formula  space group  system  method  cubic anharmonic force as a percentage of the harmonic force at classical thermal displacements  percent 4-phonon contribution to τ⁻¹ of heat-carrying phonons  percentage contribution of tunneling to thermal conductivity
BaRhIrO6  P312  evaluated at temperature T = 300 K  DFT (r2SCAN)  16  10  4
laitakarite (Bi4Se3)  -  evaluated at temperature T = 300 K  r2SCAN+rVV10  21  12  8